crystal, space group, functional, calculated offset of the absorption onset above the band gap [eV], direct optical absorption onset E_onset at 10 μm⁻¹ [eV], direct absorption coefficient at 589 nm [per μm], theoretical maximum power conversion efficiency of a 0.5 μm thick solar cell from direct absorption [%]
triclinic C6H16CaN14O10, P-1, r2SCAN+rVV10 shifted to the HSE06 gap, 0.03, 2.32, 0.00, 15.0